reaction RuCp2* → Ru(Cp)* + (Cp)* on Ru(0001) precovered with 10.1 O per nm², 1.59 nm² cell by optB88-vdW//rev-vdW-DF2 (remark: the same calculation in rev-vdW-DF2 missed its lab check on clean surfaces' barriers; DFT didn't follow the whole path; it binds differently on the clean surface; the clean surface's value is doubtful) -> coverage-induced shift of the transition-state energy from its clean-surface value, both relative to the gas phase 0.64 eV
amorphous Al2O3 surface with an OH density of 7.2 nm⁻², reaction InMe3 → InMe2* + Me* (InMe3 = trimethylindium), 1.11 nm² cell by optB88-vdW//r2SCAN+rVV10 (remark: not checked against measurements; one patch of a glass that a learned potential made; the slab has a lower form) -> adsorbed-product state energy with respect to the isolated reactants (with annealing of the surface) -1.44 eV
monoclinic HfO2(010) between TiN(001) electrodes with 3.7 more O per nm², O atom (bonded to 1 Ti at 1.82 Å and 1 Hf at 1.95 Å with an angle of 119°; 1.9 Å into the monoclinic HfO2(010) from the electrode's outer plane) in a stack by PBEsol ΔSCF on r2SCAN geometries (remark: atoms' shifts narrowly missed their lab check; one small model of the interface; the oxide's binding energies are probably too high) -> oxygen 1s photoelectron binding energy E_b below the Fermi level, calibrated to one experimental reference line 530.02 eV
amorphous SiO2 with 4.1 OH per nm², reaction O-[C3H9Si]* + HfCp(OMe)3 → O-Hf(C5H5)(OMe)2* + [C3H9Si]OMe (HfCp(OMe)3 = (cyclopentadienyl)trimethoxohafnium) at a full inhibitor layer of (dimethylamino)trimethylsilane (bound by SiMe3(NMe2) + H* → SiC3H9* + C2H7N; 2.8 per nm²), less one molecule per cell,, 1.45 nm² cell, gas at 10 Pa by transition-state theory on optB88-vdW//r2SCAN+rVV10 (remark: not checked against measurements; an unconfirmed saddle; one patch of a glass that a learned potential made; the separated products may be too high; the slab has a lower form; with estimated vibrations) -> log10 of the net rate per site in s⁻¹ at 150 °C, ignoring competing reactions -16.3, log10 of the net rate per site in s⁻¹ at 250 °C, ignoring competing reactions -14.2, log10 of the net rate per site in s⁻¹ at 350 °C, ignoring competing reactions -12.8
short-circuited Mo(110)/Hf0.5Zr0.5O2(001)/Mo(110) capacitor with a polar Pca2_1 film, 8 cation planes thick, ordered alloy, bcc Mo strained to fit the film, abrupt single-domain model, polarization counted from cubic fluorite, with 1/2 N added for each outermost cation at its top interface, polarized toward the top interface, at the interface that the polarization points toward by r2SCAN+rVV10 (remark: not checked against measurements) -> distance between the film's outermost cation plane and the first electrode plane 2.70 Å, rumpling of the electrode's first atomic plane 0.66 Å, area-normalized Bader charge of the adjacent half-electrode 4.19 e/nm², average Bader charge of the film's outermost N atoms -1.44 e, average Bader charge of the film's outermost O atoms -1.27 e, height of the film's outermost N atom relative to its last cation plane 1.51 Å
amorphous oxide with a metal composition of In:Ga:Zn = 2:3:1, O atom (bonded to 2 Ga and 1 Zn; 3.05 Å from the defect) at an O vacancy (charge +2; the missing O was bonded to 1 In and 2 Ga; nearest metals Ga at 2.2 Å, In at 2.3 Å, Ga at 2.4 Å, Ga at 3.4 Å and Zn at 3.5 Å) by r2SCAN meta-GGA (remark: not checked against measurements; a learned potential made the glass; without the cell's charged background, about 0.2 eV higher per unit of positive charge; with the core hole its sign may differ) -> initial-state O 1s binding energy relative to the average for oxygen in the defect-free film -0.24 eV, initial-state O 1s core-level binding energy shift relative to the same atom in the defect-free structure 0.31 eV
non-crystalline InGaZnO4 formed by cooling at 3 kelvin per picosecond, In atom (bonded to 6 O; 2.45 Å from the defect) at interstitial H (charge -1; as a hydroxyl; nearest metals In at 2.5 Å, In at 2.5 Å, In at 2.7 Å, Zn at 2.8 Å and Zn at 2.8 Å) by LAK on r2SCAN geometries (remark: such values missed their lab check, which had only other elements; a learned potential made the glass; it may ionize in a larger cell; metals trap two of the electrons, and in HSE06 such forms are almost never as stable as charge +1; includes a lasting rearrangement of the glass; the sign means little, as η is near 1) -> ¹¹⁵In quadrupolar coupling constant C_Q 181 MHz
the gas-phase reaction Ru(C6H6) + Si(OH)4 → RuH(OSi(OH)3)(C6H6), second reactant: a molecular model of a silanol, in a model with no Si-H; surface modeled: silica by ωB97M-V//ωB97X-D3(BJ) (ωB97X-V for some structures) (remark: not checked against measurements; another of the model's groups binds in the highest saddle, which may lie too low) -> enthalpy barrier at 298 K with respect to the free reactants on the singlet potential energy surface -19.2 kJ mol⁻¹
4H-SiC [P63mc], N on C's site next to a vacancy of Si, 4H polytype, charge -1, spin 1, on the hexagonal site of C and the quasi-cubic site of Si, about Cs symmetry, nucleus: Si with 4 C at 1.82 to 1.92 Å, 3.67 Å from the atom with the most spin by DD-PBE0 on HSE06 geometries (remark: the isotropic part lacks core polarization) -> isotropic part of the ²⁹Si hyperfine tensor 10.5 MHz, axial spin-dipolar term b of the ²⁹Si A-tensor (A∥ = a_iso + 2b) 0.09 MHz
the aqueous equilibrium [WO2F(OH)(H2O)2] ⇌ [WO2F(OH)2(H2O)]⁻ + H⁺ by PBE0-D3(BJ)/SMD//B3LYP-D4 with no outer waters and a literature proton hydration energy (remark: the same calculation in ωB97M-V/SMD missed its lab check; the method's mean absolute error on like measurements is 4.1 log units) -> negative base-10 logarithm of the acid dissociation constant at 25 °C 3.4
sinoite (disilicon dinitride oxide), Si-site Sn, charge 0 by r2SCAN meta-GGA -> QTAIM charge of a single O atom 1.9 Å away from the defect centre -1.45 e, mean QTAIM charge q(N) of 3 atoms 2.0 Å from the centre of the defect -2.07 e, mean QTAIM charge q(Si) of 5 atoms 3.1 Å from the centre of the defect 3.13 e, mean QTAIM charge q(N) of 2 atoms 3.2 Å from the centre of the defect -2.31 e, mean QTAIM charge q(Si) of 2 atoms 3.2 Å from the centre of the defect 3.12 e, QTAIM charge of a single O atom 3.3 Å away from the defect centre -1.64 e
Σ33 [1-10] symmetrical tilt boundary with a (554) boundary plane in f.c.c. aluminum by DFT (PBEsol) (remark: not checked against measurements) -> W_sep (work of separation) 1.64 J m⁻²